Relaxed structures from a DFT study of Zn on Ga's site next to a vacancy of P in GaP (F-43m)

They can include metastable forms, forms that only their symmetry keeps from distorting, and reference structures, such as a clean host or a free molecule. Many lattices were held, and may come from another functional. Learned potentials proposed many of the starting structures, and made any amorphous part.

A supercell with the defect (107 Ga, 107 P and 1 Zn atoms, charge +1, net moment 1 μB), relaxed in HSE06:
215
Lattice="0 0 16.3558 0 16.3559 0 -16.3559 0 0" pbc="T T T"
Ga -13.603 2.712 0.024
Ga -8.189 2.728 0.005
Ga -10.897 5.457 0.003
Ga -5.466 5.466 0.012
Ga -13.629 8.182 0.001
Ga -8.179 8.179 0.003
Ga -2.728 8.189 0.005
Ga -16.35 10.905 0.006
Ga -10.901 10.901 0.001
Ga -5.457 10.898 0.003
Ga -8.182 13.628 0.001
Ga -2.713 13.604 0.023
Ga -10.904 16.35 0.006
Ga -2.856 2.853 0.121
Zn -16.154 16.152 0.203
P -4.087 1.332 1.37
P -14.985 1.399 1.371
P -9.543 1.362 1.366
P -12.256 4.099 1.365
P -6.816 4.087 1.362
P -1.333 4.085 1.369
P -14.991 6.816 1.365
P -9.538 6.818 1.365
P -4.087 6.816 1.362
P -12.268 9.543 1.364
P -6.818 9.538 1.365
P -1.362 9.543 1.366
P -14.995 12.277 1.361
P -9.543 12.267 1.364
P -4.099 12.256 1.365
P -12.277 14.995 1.361
P -6.816 14.99 1.366
P -1.4 14.985 1.371
Ga -13.63 0.019 2.726
Ga -8.182 -0.001 2.728
Ga -10.903 2.727 2.731
Ga -5.459 2.733 2.734
Ga -13.626 5.452 2.729
Ga -8.18 5.455 2.73
Ga -2.733 5.458 2.733
Ga -10.905 8.18 2.728
Ga -5.455 8.18 2.73
Ga 0.001 8.182 2.727
Ga -13.633 10.911 2.723
Ga -8.18 10.905 2.728
Ga -2.727 10.903 2.731
Ga -10.911 13.633 2.723
Ga -5.452 13.626 2.729
Ga -0.019 13.629 2.726
Ga -16.333 2.712 2.751
Ga -2.713 16.333 2.752
P -12.26 1.364 4.096
P -6.815 1.359 4.089
P -1.362 1.361 4.096
P -14.991 4.099 4.099
P -9.539 4.09 4.09
P -4.087 4.086 4.09
P -12.266 6.816 4.09
P -6.815 6.815 4.09
P -1.359 6.814 4.089
P -14.992 9.543 4.088
P -9.542 9.542 4.09
P -4.09 9.539 4.09
P -12.268 12.268 4.088
P -6.816 12.266 4.09
P -1.364 12.26 4.096
P -14.995 14.995 4.079
P -9.543 14.992 4.088
P -4.099 14.991 4.1
Ga -13.633 13.633 5.445
Ga -10.901 -0.001 5.455
Ga -13.625 2.727 5.453
Ga -8.178 2.728 5.453
Ga -2.724 2.724 5.455
Ga -16.353 5.457 5.458
Ga -10.903 5.454 5.453
Ga -5.454 5.454 5.453
Ga -13.628 8.181 5.451
Ga -8.179 8.179 5.453
Ga -2.728 8.178 5.452
Ga -10.905 10.905 5.45
Ga -5.454 10.903 5.453
Ga 0.001 10.901 5.455
Ga -8.18 13.628 5.451
Ga -2.727 13.625 5.453
Ga -16.35 16.35 5.451
Ga -5.457 16.353 5.458
P -14.99 1.362 6.813
P -9.538 1.363 6.817
P -4.091 1.363 6.814
P -12.265 4.09 6.816
P -6.815 4.09 6.815
P -1.363 4.091 6.814
P -14.991 6.818 6.817
P -9.541 6.816 6.815
P -4.09 6.815 6.815
P -12.266 9.542 6.814
P -6.816 9.541 6.815
P -1.363 9.539 6.817
P -14.992 12.268 6.813
P -9.542 12.266 6.814
P -4.09 12.265 6.816
P -12.268 14.992 6.813
P -6.818 14.991 6.817
P -1.362 14.99 6.813
Ga -13.629 -0.001 8.174
Ga -16.351 2.728 8.167
Ga -10.903 2.728 8.177
Ga -5.453 2.726 8.174
Ga -13.626 5.455 8.175
Ga -8.179 5.453 8.177
Ga -2.726 5.453 8.174
Ga -16.353 8.179 8.177
Ga -10.903 8.18 8.176
Ga -5.453 8.179 8.177
Ga -13.628 10.905 8.175
Ga -8.179 10.903 8.176
Ga -2.728 10.903 8.178
Ga -10.905 13.628 8.175
Ga -5.455 13.626 8.176
Ga 0.001 13.629 8.174
Ga -8.179 16.353 8.177
Ga -2.728 16.351 8.167
P -12.266 1.359 9.54
P -6.816 1.367 9.539
P -1.362 1.362 9.527
P -14.993 4.087 9.539
P -9.541 4.09 9.541
P -4.092 4.092 9.538
P -12.266 6.815 9.54
P -6.815 6.815 9.54
P -1.368 6.817 9.539
P -14.991 9.539 9.538
P -9.541 9.541 9.54
P -4.09 9.541 9.541
P -12.266 12.266 9.539
P -6.815 12.266 9.541
P -1.359 12.267 9.541
P -14.99 14.99 9.54
P -9.538 14.991 9.538
P -4.087 14.993 9.54
Ga -0.004 0.002 10.881
Ga -13.621 2.733 10.896
Ga -8.182 2.726 10.902
Ga -2.723 2.722 10.873
Ga -16.344 5.468 10.888
Ga -10.903 5.454 10.902
Ga -5.454 5.454 10.902
Ga -13.626 8.18 10.9
Ga -8.179 8.179 10.902
Ga -2.726 8.182 10.903
Ga -16.353 10.898 10.899
Ga -10.903 10.903 10.902
Ga -5.454 10.903 10.902
Ga -13.626 13.626 10.904
Ga -8.18 13.626 10.901
Ga -2.733 13.623 10.898
Ga -5.466 16.344 10.889
Ga -10.897 16.353 10.899
P -14.985 1.331 12.269
P -9.541 1.363 12.265
P -4.099 1.389 12.257
P -12.266 4.087 12.269
P -6.818 4.092 12.264
P -1.39 4.1 12.256
P -14.993 6.816 12.269
P -9.541 6.815 12.266
P -4.092 6.818 12.264
P -12.265 9.54 12.266
P -6.814 9.541 12.266
P -1.363 9.542 12.265
P -14.991 12.256 12.257
P -9.539 12.265 12.266
P -4.086 12.266 12.27
P -12.256 14.991 12.257
P -6.816 14.993 12.269
P -1.333 14.987 12.271
Ga -16.223 2.865 13.49
Ga -2.855 16.236 13.504
Ga -10.9 2.724 13.632
Ga -5.482 2.723 13.633
Ga -13.621 5.46 13.623
Ga -8.182 5.453 13.63
Ga -2.723 5.483 13.634
Ga -16.351 8.189 13.627
Ga -10.903 8.179 13.628
Ga -5.453 8.182 13.63
Ga -13.625 10.903 13.629
Ga -8.178 10.903 13.628
Ga -2.724 10.901 13.633
Ga -16.333 13.605 13.643
Ga -10.903 13.625 13.629
Ga -5.459 13.622 13.623
Ga -13.603 16.332 13.644
Ga -8.188 16.351 13.628
P -12.259 1.361 14.994
P -6.829 1.362 14.994
P -14.985 4.087 15.024
P -9.541 4.091 14.993
P -4.099 4.098 14.966
P -12.266 6.815 14.997
P -6.816 6.816 14.988
P -1.362 6.829 14.994
P -14.99 9.543 14.994
P -9.538 9.539 14.993
P -4.091 9.542 14.992
P -12.26 12.26 14.991
P -6.815 12.267 14.997
P -1.361 12.26 14.994
P -14.985 14.985 14.956
P -9.543 14.99 14.994
P -4.087 14.986 15.023
Ga -13.629 13.629 16.337
Ga -5.475 0.002 16.353
Ga -0.004 5.475 16.354
